Relaxed structures from a DFT study of a neutral S atom on N's site in clean GaN(0001)-2×2 with Ga adatoms

They can include metastable forms and reference structures, such as a clean host or a free molecule. Learned potentials proposed many of the starting structures, and made any amorphous part.

A slab (B3F9Ga63H9N59S), relaxed in r2SCAN+rVV10 with the first 45 atoms held:
144
Lattice="11.0051 0 0 -5.5026 9.5307 0 0 0 27.5" pbc="T T F"
F 0.544 0.077 6
F 2.546 1.078 6
F 7.915 2.021 6
F 6.047 3.254 6
F 8.049 4.255 6
F 2.412 5.198 6
F 0.545 6.431 6
F 2.546 7.432 6
F -3.091 8.375 6
B 1.834 0 6.457
B 7.337 3.177 6.457
B 1.834 6.354 6.457
H 7.337 0 6.987
H -0.917 1.588 6.987
H 4.586 1.588 6.987
H 1.834 3.177 6.987
H -0.917 4.765 6.987
H 4.585 4.765 6.987
H -3.668 6.354 6.987
H -0.917 7.942 6.987
H 4.585 7.942 6.987
N 1.834 0 7.997
N 7.337 0 7.997
N -0.917 1.588 7.997
N 4.586 1.588 7.997
N 1.834 3.177 7.997
N 7.337 3.177 7.997
N -0.917 4.765 7.997
N 4.585 4.765 7.997
N -3.668 6.354 7.997
N 1.834 6.354 7.997
N -0.917 7.942 7.997
N 4.585 7.942 7.997
Ga 3.668 0 8.635
Ga 9.171 0 8.635
Ga 0.917 1.588 8.635
Ga 6.42 1.588 8.635
Ga -1.834 3.177 8.635
Ga 3.668 3.177 8.635
Ga 0.917 4.765 8.635
Ga 6.42 4.765 8.635
Ga -1.834 6.354 8.635
Ga 3.668 6.354 8.635
Ga -4.585 7.942 8.635
Ga 0.917 7.942 8.635
N 9.174 0.001 10.571
N 0.911 1.594 10.574
N 6.419 1.583 10.582
N -1.825 3.176 10.579
N 3.667 3.179 10.573
N 0.913 4.762 10.579
N 6.418 4.774 10.574
N -1.836 6.352 10.571
N 3.673 6.356 10.579
N 0.915 7.946 10.574
N 6.416 7.934 10.579
N -1.829 9.529 10.582
Ga 1.826 0.001 11.208
Ga -0.915 1.59 11.237
Ga 4.586 1.587 11.228
Ga 1.825 3.176 11.225
Ga 7.34 3.184 11.208
Ga -0.916 4.764 11.234
Ga 4.591 4.773 11.225
Ga 1.833 6.355 11.221
Ga 7.334 6.352 11.237
Ga -0.911 7.937 11.225
Ga 4.586 7.941 11.234
Ga 1.836 9.523 11.225
N 1.818 0.003 13.155
N -0.912 1.587 13.181
N 4.585 1.59 13.179
N 1.82 3.174 13.164
N 7.342 3.192 13.155
N -0.918 4.766 13.176
N 4.595 4.776 13.164
N 7.335 6.349 13.181
N 1.831 6.359 13.172
N -0.907 7.929 13.164
N 4.584 7.944 13.176
N 1.841 9.516 13.164
Ga 9.172 0 13.825
Ga 0.92 1.587 13.847
Ga 6.452 1.59 13.768
Ga -1.834 3.177 13.82
Ga 3.652 3.204 13.773
Ga 0.917 4.768 13.82
Ga 6.42 4.763 13.846
Ga -1.835 6.352 13.824
Ga 3.665 6.356 13.82
Ga -4.586 7.943 13.82
Ga 0.917 7.943 13.847
Ga -1.852 9.503 13.768
N 6.455 1.589 15.707
N 3.65 3.208 15.71
N -1.853 9.499 15.706
N 9.168 0.004 15.762
N 0.93 1.589 15.819
N 9.167 3.172 15.758
N 0.922 4.765 15.759
N 6.414 4.755 15.818
N 3.665 6.349 15.758
N -1.836 6.358 15.762
N -4.581 7.943 15.759
N 0.911 7.954 15.82
Ga 4.585 1.588 16.118
Ga 7.354 0.032 16.445
Ga 10.065 1.589 16.426
Ga 7.354 3.146 16.442
Ga 1.852 3.208 16.445
Ga -0.918 4.764 16.414
Ga 4.55 4.765 16.442
Ga 1.845 6.334 16.427
Ga -3.657 6.375 16.424
Ga -0.953 7.944 16.443
Ga 4.585 7.941 16.414
Ga -3.65 9.5 16.444
S 4.582 1.582 18.323
N -0.92 4.762 18.292
N 4.584 7.938 18.292
N 7.384 0.017 18.427
N 10.072 1.586 18.392
N 1.824 3.226 18.427
N 7.382 3.16 18.423
N 4.548 4.796 18.423
N 1.84 6.339 18.393
N -3.661 6.367 18.39
N -0.956 7.908 18.424
N -3.679 9.48 18.424
Ga 0.926 1.587 18.712
Ga 6.414 4.756 18.708
Ga 0.911 7.949 18.712
Ga -1.786 3.195 19.169
Ga 0.87 4.798 19.172
Ga -1.844 6.297 19.168
Ga 3.66 6.405 19.169
Ga 6.375 7.906 19.169
Ga 3.72 9.506 19.171
Ga 6.676 1.589 19.422
Ga 3.541 3.399 19.42
Ga -1.968 9.3 19.426
Ga -0.921 4.766 20.865
Ga 4.587 7.94 20.865
Ga 4.585 1.589 20.973

A slab (B3F9Ga63H9N59S, net moment 1 μB), relaxed in r2SCAN+rVV10 with the first 45 atoms held:
144
Lattice="11.0051 0 0 -5.5026 9.5307 0 0 0 27.5" pbc="T T F"
F 0.544 0.077 6
F 2.546 1.078 6
F 7.915 2.021 6
F 6.047 3.254 6
F 8.049 4.255 6
F 2.412 5.198 6
F 0.545 6.431 6
F 2.546 7.432 6
F -3.091 8.375 6
B 1.834 0 6.457
B 7.337 3.177 6.457
B 1.834 6.354 6.457
H 7.337 0 6.987
H -0.917 1.588 6.987
H 4.586 1.588 6.987
H 1.834 3.177 6.987
H -0.917 4.765 6.987
H 4.585 4.765 6.987
H -3.668 6.354 6.987
H -0.917 7.942 6.987
H 4.585 7.942 6.987
N 1.834 0 7.997
N 7.337 0 7.997
N -0.917 1.588 7.997
N 4.586 1.588 7.997
N 1.834 3.177 7.997
N 7.337 3.177 7.997
N -0.917 4.765 7.997
N 4.585 4.765 7.997
N -3.668 6.354 7.997
N 1.834 6.354 7.997
N -0.917 7.942 7.997
N 4.585 7.942 7.997
Ga 3.668 0 8.635
Ga 9.171 0 8.635
Ga 0.917 1.588 8.635
Ga 6.42 1.588 8.635
Ga -1.834 3.177 8.635
Ga 3.668 3.177 8.635
Ga 0.917 4.765 8.635
Ga 6.42 4.765 8.635
Ga -1.834 6.354 8.635
Ga 3.668 6.354 8.635
Ga -4.585 7.942 8.635
Ga 0.917 7.942 8.635
N 3.676 0 10.576
N 0.914 1.595 10.575
N 6.419 1.583 10.58
N -1.829 3.178 10.576
N 3.669 3.178 10.571
N 0.915 4.76 10.58
N 6.417 4.771 10.577
N -1.835 6.356 10.572
N 3.674 6.353 10.578
N 0.913 7.948 10.577
N 6.416 7.935 10.578
N 3.667 9.53 10.57
Ga 1.835 0 11.208
Ga -0.916 1.59 11.224
Ga 4.587 1.586 11.228
Ga 1.832 3.176 11.23
Ga 7.337 3.179 11.216
Ga -0.918 4.764 11.228
Ga 4.589 4.768 11.23
Ga 1.834 6.357 11.214
Ga 7.334 6.351 11.232
Ga -0.914 7.945 11.233
Ga 4.585 7.94 11.23
Ga 1.832 9.528 11.232
N 1.835 0.002 13.151
N -0.917 1.589 13.16
N 4.585 1.588 13.167
N 1.834 3.174 13.174
N 7.339 3.182 13.166
N -0.92 4.766 13.167
N 4.591 4.766 13.172
N 7.334 6.349 13.174
N 1.832 6.36 13.163
N -0.914 7.946 13.175
N 4.583 7.94 13.17
N 1.833 9.525 13.174
Ga 3.66 0.003 13.819
Ga 9.175 0.005 13.811
Ga 0.911 1.576 13.813
Ga 6.422 1.592 13.805
Ga -1.83 3.173 13.819
Ga 3.675 3.177 13.806
Ga 0.915 4.773 13.801
Ga 6.42 4.762 13.836
Ga 3.664 6.349 13.817
Ga -1.834 6.356 13.81
Ga -4.583 7.949 13.806
Ga 0.916 7.94 13.836
N 9.182 0.009 15.741
N 6.425 1.593 15.741
N 3.672 3.177 15.746
N 0.915 4.769 15.743
N -1.834 6.361 15.744
N -4.583 7.957 15.738
N 3.654 0.01 15.758
N 0.909 1.575 15.762
N -1.819 3.17 15.758
N 6.418 4.76 15.803
N 3.658 6.338 15.761
N 0.914 7.938 15.803
Ga 1.829 3.17 16.311
Ga 7.363 0.026 16.38
Ga 4.591 1.591 16.411
Ga 7.365 3.148 16.405
Ga -0.918 4.771 16.412
Ga 4.555 4.755 16.435
Ga 1.84 6.323 16.435
Ga -3.66 6.39 16.38
Ga 4.585 7.941 16.382
Ga -0.956 7.953 16.405
Ga 1.826 0.001 16.458
Ga -0.912 1.583 16.458
N 7.358 0.025 18.338
N 4.639 1.588 18.294
N -0.944 4.811 18.294
N -3.658 6.385 18.338
N 4.577 7.928 18.259
N 10.03 1.556 18.393
N 7.379 3.154 18.384
N 4.608 4.781 18.412
N 1.836 6.381 18.412
N -0.959 7.967 18.384
N -3.668 9.464 18.393
S 1.825 3.161 18.607
Ga 6.473 4.773 18.69
Ga 0.897 7.992 18.69
Ga 3.647 0.06 19.075
Ga 6.465 1.572 19.128
Ga -1.772 3.188 19.077
Ga -1.872 6.385 19.127
Ga 6.392 7.9 19.1
Ga 3.645 9.486 19.099
Ga 3.684 6.381 19.153
Ga 0.701 1.215 19.396
Ga 4.006 3.174 19.384
Ga 0.746 5.056 19.383
Ga 4.616 7.998 20.799
Ga 4.754 1.377 20.857
Ga -1.184 4.807 20.855

A slab (B3F9Ga63H9N59S), relaxed in r2SCAN+rVV10 with the first 45 atoms held:
144
Lattice="11.0051 0 0 -5.5026 9.5307 0 0 0 27.5" pbc="T T F"
F 0.544 0.077 6
F 2.546 1.078 6
F 7.915 2.021 6
F 6.047 3.254 6
F 8.049 4.255 6
F 2.412 5.198 6
F 0.545 6.431 6
F 2.546 7.432 6
F -3.091 8.375 6
B 1.834 0 6.457
B 7.337 3.177 6.457
B 1.834 6.354 6.457
H 7.337 0 6.987
H -0.917 1.588 6.987
H 4.586 1.588 6.987
H 1.834 3.177 6.987
H -0.917 4.765 6.987
H 4.585 4.765 6.987
H -3.668 6.354 6.987
H -0.917 7.942 6.987
H 4.585 7.942 6.987
N 1.834 0 7.997
N 7.337 0 7.997
N -0.917 1.588 7.997
N 4.586 1.588 7.997
N 1.834 3.177 7.997
N 7.337 3.177 7.997
N -0.917 4.765 7.997
N 4.585 4.765 7.997
N -3.668 6.354 7.997
N 1.834 6.354 7.997
N -0.917 7.942 7.997
N 4.585 7.942 7.997
Ga 3.668 0 8.635
Ga 9.171 0 8.635
Ga 0.917 1.588 8.635
Ga 6.42 1.588 8.635
Ga -1.834 3.177 8.635
Ga 3.668 3.177 8.635
Ga 0.917 4.765 8.635
Ga 6.42 4.765 8.635
Ga -1.834 6.354 8.635
Ga 3.668 6.354 8.635
Ga -4.585 7.942 8.635
Ga 0.917 7.942 8.635
N 9.171 0.001 10.574
N 0.906 1.585 10.572
N 6.429 1.581 10.576
N -1.829 3.177 10.583
N 3.668 3.177 10.581
N 0.907 4.769 10.575
N 6.427 4.773 10.572
N -1.835 6.354 10.574
N 3.671 6.365 10.575
N 0.914 7.947 10.58
N 6.418 7.938 10.583
N -1.832 9.519 10.576
Ga 1.832 0.001 11.226
Ga 4.601 1.562 11.198
Ga 10.085 1.59 11.24
Ga 1.802 3.175 11.198
Ga 7.336 3.179 11.226
Ga -0.922 4.764 11.239
Ga 4.603 4.792 11.198
Ga -3.668 6.357 11.24
Ga 1.832 6.357 11.226
Ga -0.911 7.938 11.24
Ga 4.589 7.947 11.239
Ga 1.835 9.523 11.24
N 4.601 1.561 13.14
N 1.8 3.174 13.139
N 4.605 4.793 13.14
N 1.836 0.012 13.182
N -0.917 1.591 13.183
N 7.325 3.182 13.182
N -0.922 4.764 13.181
N 1.836 6.351 13.182
N 7.335 6.355 13.183
N -0.908 7.937 13.183
N 4.59 7.946 13.181
N 1.834 9.521 13.183
Ga 3.667 3.18 13.546
Ga 9.171 0.002 13.828
Ga 6.429 1.582 13.83
Ga 9.162 3.175 13.836
Ga 0.911 4.767 13.832
Ga -1.836 6.355 13.828
Ga 3.669 6.36 13.831
Ga -4.58 7.949 13.836
Ga -1.834 9.52 13.83
Ga 0.91 1.588 13.857
Ga 6.424 4.772 13.857
Ga 0.921 7.936 13.861
N 9.173 0.007 15.761
N 0.874 1.575 15.827
N 6.471 1.556 15.774
S 3.668 3.176 15.795
N 9.151 3.172 15.774
N 0.873 4.791 15.775
N 6.454 4.796 15.827
N -1.842 6.355 15.761
N 3.667 6.405 15.775
N 0.924 7.931 15.828
N -4.572 7.957 15.775
N -1.832 9.47 15.773
Ga -0.968 4.776 16.446
Ga 4.602 7.992 16.445
Ga 10.023 1.583 16.463
Ga 7.34 3.154 16.472
Ga 1.851 6.325 16.473
Ga -3.631 6.407 16.463
Ga -0.933 7.891 16.462
Ga -3.651 9.517 16.472
Ga 1.886 9.519 16.463
Ga 4.737 1.325 16.555
Ga 1.56 3.212 16.591
Ga 4.692 5.021 16.59
N -0.914 4.757 18.318
N 4.59 7.935 18.317
N 7.355 0.013 18.431
N 4.602 1.559 18.375
N 10.053 1.58 18.427
N 7.352 3.141 18.44
N 1.857 6.313 18.44
N -3.644 6.38 18.427
N -0.938 7.932 18.431
N -3.646 9.499 18.439
N 1.809 3.185 18.51
N 4.591 4.791 18.51
Ga 0.897 1.547 18.834
Ga 6.463 4.761 18.832
Ga 0.924 7.928 18.77
Ga 3.685 3.146 19.218
Ga -1.813 3.192 19.199
Ga -1.817 6.329 19.206
Ga 6.395 7.931 19.198
Ga 3.681 9.503 19.205
Ga 6.424 1.575 19.25
Ga 0.873 4.784 19.262
Ga 3.673 6.4 19.262
Ga -1.827 9.518 19.251
Ga 4.596 1.571 20.919
Ga -0.964 4.766 20.907
Ga 4.61 7.984 20.907

A slab (B3F9Ga63H9N59S), relaxed in r2SCAN+rVV10 with the first 45 atoms held:
144
Lattice="11.0051 0 0 -5.5026 9.5307 0 0 0 27.5" pbc="T T F"
F 0.544 0.077 6
F 2.546 1.078 6
F 7.915 2.021 6
F 6.047 3.254 6
F 8.049 4.255 6
F 2.412 5.198 6
F 0.545 6.431 6
F 2.546 7.432 6
F -3.091 8.375 6
B 1.834 0 6.457
B 7.337 3.177 6.457
B 1.834 6.354 6.457
H 7.337 0 6.987
H -0.917 1.588 6.987
H 4.586 1.588 6.987
H 1.834 3.177 6.987
H -0.917 4.765 6.987
H 4.585 4.765 6.987
H -3.668 6.354 6.987
H -0.917 7.942 6.987
H 4.585 7.942 6.987
N 1.834 0 7.997
N 7.337 0 7.997
N -0.917 1.588 7.997
N 4.586 1.588 7.997
N 1.834 3.177 7.997
N 7.337 3.177 7.997
N -0.917 4.765 7.997
N 4.585 4.765 7.997
N -3.668 6.354 7.997
N 1.834 6.354 7.997
N -0.917 7.942 7.997
N 4.585 7.942 7.997
Ga 3.668 0 8.635
Ga 9.171 0 8.635
Ga 0.917 1.588 8.635
Ga 6.42 1.588 8.635
Ga -1.834 3.177 8.635
Ga 3.668 3.177 8.635
Ga 0.917 4.765 8.635
Ga 6.42 4.765 8.635
Ga -1.834 6.354 8.635
Ga 3.668 6.354 8.635
Ga -4.585 7.942 8.635
Ga 0.917 7.942 8.635
N 9.175 0.002 10.576
N 0.921 1.593 10.588
N 6.445 1.582 10.566
N -1.824 3.174 10.584
N 3.655 3.2 10.557
N 0.915 4.764 10.584
N 6.413 4.764 10.588
N -1.838 6.351 10.576
N 3.671 6.355 10.584
N 6.417 7.931 10.584
N 0.91 7.953 10.588
N -1.841 9.506 10.566
Ga 4.587 1.587 10.996
Ga 7.348 3.185 11.237
Ga -0.916 4.764 11.239
Ga 1.831 6.359 11.237
Ga 4.587 7.941 11.239
Ga -3.682 9.525 11.237
Ga -0.91 1.589 11.253
Ga 1.82 3.182 11.253
Ga 4.588 4.78 11.253
Ga 7.333 6.348 11.253
Ga -0.914 7.929 11.253
Ga 1.844 9.521 11.253
N -0.899 1.587 13.198
S 4.585 1.59 13.226
N 1.788 3.203 13.199
N 7.383 3.205 13.191
N -0.917 4.766 13.179
N 4.587 4.818 13.2
N 7.329 6.338 13.197
N 1.825 6.37 13.189
N -0.916 7.887 13.2
N 4.585 7.943 13.179
N -3.716 9.505 13.191
N 1.882 9.502 13.199
Ga 0.922 1.587 13.898
Ga -1.788 3.187 13.861
Ga 0.886 4.803 13.861
Ga 6.419 4.76 13.898
Ga -1.849 6.308 13.866
Ga 3.652 6.4 13.861
Ga 0.916 7.944 13.898
Ga 6.388 7.908 13.862
Ga 3.716 9.52 13.866
Ga 6.718 1.59 13.969
Ga 3.52 3.434 13.974
Ga -1.984 9.275 13.967
N 9.175 0.004 15.796
N 6.461 1.588 15.847
N -1.831 3.172 15.793
N 0.919 4.77 15.793
N -1.84 6.352 15.796
N 3.663 6.354 15.793
N -4.583 7.937 15.793
N -1.855 9.494 15.846
N 0.923 1.588 15.853
N 3.648 3.213 15.85
N 6.418 4.761 15.853
N 0.915 7.947 15.853
Ga 7.369 0.004 16.522
Ga 4.586 1.588 16.456
Ga 10.062 1.589 16.49
Ga 1.821 3.207 16.522
Ga 7.369 3.173 16.522
Ga -0.917 4.765 16.476
Ga 4.566 4.792 16.522
Ga 1.848 6.331 16.49
Ga -3.655 6.377 16.49
Ga -0.937 7.917 16.521
Ga 4.586 7.941 16.476
Ga -3.68 9.5 16.522
N 4.586 1.587 18.321
N -0.917 4.764 18.34
N 4.586 7.941 18.34
N 10.056 1.588 18.45
N 7.356 0.017 18.473
N 1.84 3.201 18.473
N 7.356 3.159 18.474
N 4.562 4.773 18.473
N 1.85 6.326 18.45
N -3.652 6.381 18.451
N -0.941 7.934 18.473
N -3.663 9.505 18.474
Ga 0.909 1.587 18.811
Ga 6.424 4.771 18.812
Ga 0.921 7.934 18.81
Ga 3.683 0.024 19.226
Ga 6.39 1.588 19.226
Ga -1.813 3.198 19.236
Ga 3.683 3.151 19.224
Ga 0.887 4.772 19.236
Ga -1.825 6.323 19.235
Ga 3.677 6.382 19.236
Ga 6.389 7.935 19.236
Ga 3.69 9.507 19.234
Ga 4.586 1.59 20.904
Ga -0.917 4.766 20.917
Ga 4.585 7.943 20.916

A slab (B3F9Ga63H9N59S), relaxed in r2SCAN+rVV10 with the first 45 atoms held:
144
Lattice="11.0051 0 0 -5.5026 9.5307 0 0 0 27.5" pbc="T T F"
F 0.544 0.077 6
F 2.546 1.078 6
F 7.915 2.021 6
F 6.047 3.254 6
F 8.049 4.255 6
F 2.412 5.198 6
F 0.545 6.431 6
F 2.546 7.432 6
F -3.091 8.375 6
B 1.834 0 6.457
B 7.337 3.177 6.457
B 1.834 6.354 6.457
H 7.337 0 6.987
H -0.917 1.588 6.987
H 4.586 1.588 6.987
H 1.834 3.177 6.987
H -0.917 4.765 6.987
H 4.585 4.765 6.987
H -3.668 6.354 6.987
H -0.917 7.942 6.987
H 4.585 7.942 6.987
N 1.834 0 7.997
N 7.337 0 7.997
N -0.917 1.588 7.997
N 4.586 1.588 7.997
N 1.834 3.177 7.997
N 7.337 3.177 7.997
N -0.917 4.765 7.997
N 4.585 4.765 7.997
N -3.668 6.354 7.997
N 1.834 6.354 7.997
N -0.917 7.942 7.997
N 4.585 7.942 7.997
Ga 3.668 0 8.635
Ga 9.171 0 8.635
Ga 0.917 1.588 8.635
Ga 6.42 1.588 8.635
Ga -1.834 3.177 8.635
Ga 3.668 3.177 8.635
Ga 0.917 4.765 8.635
Ga 6.42 4.765 8.635
Ga -1.834 6.354 8.635
Ga 3.668 6.354 8.635
Ga -4.585 7.942 8.635
Ga 0.917 7.942 8.635
N 3.67 0.006 10.592
N 0.899 1.57 10.563
N 6.42 1.585 10.584
N -1.821 3.176 10.591
N 3.695 3.178 10.557
N 0.9 4.784 10.566
N 6.42 4.768 10.581
N 3.671 6.348 10.591
N -1.835 6.359 10.576
N 6.412 7.934 10.584
N 0.909 7.95 10.581
N 3.668 9.526 10.576
Ga 1.832 3.176 10.995
Ga 7.339 3.179 11.237
Ga 1.833 6.371 11.237
Ga 7.334 6.352 11.241
Ga -3.671 9.518 11.239
Ga 1.831 9.529 11.241
Ga 4.598 1.58 11.253
Ga 10.078 1.582 11.255
Ga -0.93 4.771 11.252
Ga 4.601 4.774 11.253
Ga -0.917 7.947 11.253
Ga 4.584 7.938 11.253
N 4.633 1.566 13.198
N 10.048 1.556 13.201
S 1.83 3.167 13.225
N 7.347 3.182 13.189
N -0.963 4.797 13.198
N 4.639 4.789 13.199
N 7.335 6.349 13.182
N 1.828 6.413 13.19
N 4.577 7.932 13.197
N -0.92 7.953 13.198
N -3.677 9.482 13.193
N 1.832 9.526 13.182
Ga 3.662 0.001 13.871
Ga 6.47 1.578 13.862
Ga 9.171 3.174 13.871
Ga 6.468 4.776 13.889
Ga 3.663 6.348 13.872
Ga -1.87 6.392 13.867
Ga 6.408 7.895 13.863
Ga 0.904 7.989 13.889
Ga 3.631 9.496 13.868
Ga 0.769 1.33 14.004
Ga 3.958 3.18 13.97
Ga 0.775 5.019 13.965
N 9.163 -0.001 15.798
N 6.43 1.587 15.794
N 3.699 3.182 15.847
N 9.17 3.171 15.799
N 0.905 4.795 15.843
N 6.425 4.766 15.847
N 3.661 6.344 15.801
N -1.842 6.363 15.797
N 0.914 7.947 15.846
N 6.422 7.936 15.795
N -1.841 9.528 15.8
N 0.898 1.556 15.903
Ga 7.348 0.023 16.499
Ga 4.601 1.566 16.497
Ga 10.029 1.584 16.523
Ga 1.847 3.202 16.473
Ga 7.349 3.153 16.493
Ga -0.944 4.768 16.497
Ga 4.572 4.785 16.521
Ga -3.656 6.377 16.499
Ga 1.856 6.352 16.522
Ga -0.945 7.942 16.492
Ga 4.584 7.941 16.474
Ga -3.644 9.478 16.524
N 4.585 7.941 18.339
N 4.587 1.579 18.354
N 1.847 3.2 18.433
N -0.926 4.763 18.354
N 7.349 0.025 18.459
N 10.052 1.588 18.474
N 7.349 3.151 18.454
N 4.562 4.769 18.474
N 1.848 6.335 18.474
N -3.654 6.378 18.459
N -0.947 7.941 18.454
N -3.652 9.499 18.474
Ga 0.915 1.586 18.789
Ga 6.425 4.763 18.811
Ga 0.912 7.946 18.812
Ga 3.684 0.015 19.248
Ga 6.395 1.589 19.237
Ga 3.676 3.149 19.225
Ga -1.83 3.198 19.247
Ga 0.888 4.759 19.226
Ga -1.822 6.334 19.236
Ga 3.682 6.379 19.246
Ga 6.388 7.936 19.237
Ga 3.678 9.501 19.236
Ga 4.585 1.594 20.915
Ga -0.915 4.769 20.915
Ga 4.586 7.945 20.916

A slab (B3F9Ga63H9N59S), relaxed in r2SCAN+rVV10 with the first 45 atoms held:
144
Lattice="11.0051 0 0 -5.5026 9.5307 0 0 0 27.5" pbc="T T F"
F 0.544 0.077 6
F 2.546 1.078 6
F 7.915 2.021 6
F 6.047 3.254 6
F 8.049 4.255 6
F 2.412 5.198 6
F 0.545 6.431 6
F 2.546 7.432 6
F -3.091 8.375 6
B 1.834 0 6.457
B 7.337 3.177 6.457
B 1.834 6.354 6.457
H 7.337 0 6.987
H -0.917 1.588 6.987
H 4.586 1.588 6.987
H 1.834 3.177 6.987
H -0.917 4.765 6.987
H 4.585 4.765 6.987
H -3.668 6.354 6.987
H -0.917 7.942 6.987
H 4.585 7.942 6.987
N 1.834 0 7.997
N 7.337 0 7.997
N -0.917 1.588 7.997
N 4.586 1.588 7.997
N 1.834 3.177 7.997
N 7.337 3.177 7.997
N -0.917 4.765 7.997
N 4.585 4.765 7.997
N -3.668 6.354 7.997
N 1.834 6.354 7.997
N -0.917 7.942 7.997
N 4.585 7.942 7.997
Ga 3.668 0 8.635
Ga 9.171 0 8.635
Ga 0.917 1.588 8.635
Ga 6.42 1.588 8.635
Ga -1.834 3.177 8.635
Ga 3.668 3.177 8.635
Ga 0.917 4.765 8.635
Ga 6.42 4.765 8.635
Ga -1.834 6.354 8.635
Ga 3.668 6.354 8.635
Ga -4.585 7.942 8.635
Ga 0.917 7.942 8.635
N 0.914 1.594 10.588
N 6.416 1.583 10.583
N -1.835 3.186 10.575
N 3.68 3.179 10.567
N 0.91 4.771 10.575
N 6.416 4.771 10.58
N -1.834 6.353 10.575
N 3.675 6.355 10.584
N 0.914 7.948 10.58
N 6.413 7.925 10.575
N -1.816 9.529 10.575
N 3.661 9.522 10.567
Ga 4.587 1.587 11.243
Ga 10.06 1.59 11.196
Ga 1.847 3.202 11.196
Ga 7.33 3.179 11.225
Ga -0.916 4.765 11.243
Ga 4.591 4.772 11.241
Ga 7.337 6.347 11.241
Ga 1.836 6.361 11.225
Ga -0.911 7.939 11.241
Ga 4.586 7.941 11.243
Ga -3.654 9.506 11.179
Ga 1.826 9.528 11.241
N 10.058 1.587 13.138
N 1.851 3.203 13.137
N -3.653 9.504 13.128
N 4.575 1.589 13.19
N 7.331 3.179 13.175
N -0.913 4.758 13.19
N 4.589 4.769 13.184
N -3.665 6.347 13.183
N 1.836 6.36 13.175
N -0.913 7.936 13.184
N 4.59 7.952 13.19
N 1.829 9.529 13.183
Ga 0.918 1.586 13.542
Ga 9.162 0.002 13.84
Ga 6.416 1.59 13.835
Ga 3.671 3.186 13.84
Ga 9.16 3.174 13.835
Ga 0.925 4.773 13.835
Ga 6.421 4.764 13.847
Ga -1.832 6.35 13.84
Ga 3.669 6.357 13.835
Ga -4.578 7.936 13.835
Ga 0.918 7.941 13.847
Ga -1.833 9.521 13.835
S 0.918 1.588 15.822
N 6.409 1.588 15.773
N 3.703 3.211 15.782
N 9.123 3.19 15.778
N 0.93 4.813 15.779
N 6.42 4.765 15.809
N -1.829 6.344 15.776
N 3.674 6.363 15.773
N 0.917 7.942 15.809
N 6.432 7.895 15.779
N -1.8 9.496 15.778
N 3.621 9.517 15.782
Ga 7.302 0.011 16.461
Ga 4.578 1.588 16.455
Ga 7.303 3.166 16.461
Ga -0.913 4.758 16.455
Ga 4.593 4.801 16.46
Ga -3.642 6.33 16.461
Ga 1.861 6.378 16.46
Ga -0.91 7.908 16.46
Ga 4.589 7.948 16.455
Ga 9.777 1.589 16.597
Ga 1.989 3.447 16.598
Ga -3.512 9.261 16.597
N 4.577 1.588 18.325
N -0.913 4.758 18.325
N 4.59 7.949 18.325
N 7.349 0.022 18.429
N 7.35 3.154 18.429
N 4.56 4.765 18.429
N 1.847 6.331 18.429
N -3.656 6.376 18.429
N -0.943 7.942 18.429
N 10.03 1.588 18.508
N 1.863 3.226 18.508
N -3.639 9.48 18.508
Ga 0.916 1.587 18.772
Ga 6.419 4.764 18.796
Ga 0.916 7.941 18.795
Ga 6.398 1.588 19.195
Ga 3.714 3.156 19.249
Ga 0.876 4.794 19.25
Ga -1.824 6.335 19.194
Ga 3.679 6.371 19.195
Ga 6.379 7.913 19.249
Ga 3.664 9.481 19.248
Ga 3.713 0.02 19.251
Ga -1.839 3.225 19.251
Ga 4.638 1.59 20.914
Ga -0.942 4.812 20.914
Ga 4.56 7.899 20.912
